Computed values

Formula; Space group; System; Method; Remark; net magnetization [Bohr magnetons per atom]; expt.
FePd; R-3m; (11-20) facet, 8.0 Å thick film; GGA-PBEsol; -; 1.66; -
CoAl; R-3m; (10-10) facet, 5.4 Å thick film; revPBE; -; 0.42; -
CrFeAs2; Pmc2_1; (0 1 0) facet, 6.0 Å thick film; GGA-PBEsol; -; 0.58; -
Co; -; (0001) film, about 10 Å thick, with Cu for the outermost Co; GGA-PBE; -; 0.96; -
TaVSn2S8; -; two-dimensional structure; WC; -; 0.11; -
FeB; Cmcm; (001) surface, 5.9 Å film; GGA-PBE; -; 0.78; -
FeYAsS; P4/nmm; (100) surface, 6.7 Å film; GGA-PBE; -; 0.54; -
Co2B; I4/mcm; (101) surface, 7.9 Å film; LDA; -; 0.59; -
Ta3HfMn2Sb2; Pm; -; GGA-PBE; -; 0.35; -
FePtNi2; P-6m2; (11-20) facet, 6.6 Å thick film; GGA-PBE; -; 1.16; -
TiAlO3; R3c; -; revPBE; -; 0.20; -
Fe3Co2Al; P4/mmm; -; GGA-PBEsol; -; 1.64; -
VMnB2; Amm2; -; GGA-PBEsol; -; 0.33; -
Co4NiCu; Cm; -; rSCAN; -; 1.30; -
BaMn2P2; -; (101)-cut slab, approximately 7 Å thick, with As on the outermost P sites; GGA-PBEsol; -; 0.88; -
Heusler MnCo2Si; Fm-3m; (110) surface, 3.9 Å film; GGA-PBE; -; 1.14; -
BaPbRuSnO6; I-4; -; r²SCAN+rVV10; -; 0.20; -
rutile VO2; -; (0 0 1) facet, 4.2 Å thick film; LDA; -; 0.11; -
Cr; -; (001) film, about 10 Å thick, with Ni for the outermost Cr; GGA-PBE; doubtful; 0.00; -
Rb2MnHgF6; Fm-3m; -; r²SCAN; -; 0.30; -
Heusler FeCo2Ge; Fm-3m; (110) surface, 8.1 Å film; GGA-PBE; -; 1.33; -
FeNiB2; I-4m2; (1 0 0) facet, 4.4 Å thick film; GGA-PBE; -; 0.44; -
Mn2IrCoGe2; P-6m2; (11-20) facet, 4.1 Å thick film; GGA-PBEsol; -; 1.24; -
Cu3Au-type PtNi3; -; -; GGA-PBE; -; 0.60; "saturation moment per atom 0.38 μB (Cu3Au type (L1_2), ordered, annealed, ordered; extrapolated to 0 K)"
CuMnAs; P4/nmm; (1 0 0) facet, 7.1 Å thick film; GGA-PBE; not the ground state; 1.04; -
NiFe; R-3m; (10-10) surface, 5.7 Å film; GGA-PBEsol; -; 1.73; -
VSe2; P-3m1; -; GGA-PBEsol; -; 0.00; -
PrAu2Al2; P4/nmm; -; GGA-PBEsol; -; 0.46; -
Heusler Ni2MnSn; Fm-3m; (110) surface, 6.3 Å film; GGA-PBEsol; -; 1.10; -
L12 Ni3Fe; Pm-3m; (1 1 1) facet, 8.2 Å thick film; GGA-PBEsol; -; 1.22; -
Cu; -; (110) film, about 10 Å thick, with Fe for the outermost Cu; GGA-PBEsol; -; 0.79; -
CoNi2; P-3m1; (0001) facet, 6.0 Å thick film; r²SCAN; -; 1.09; -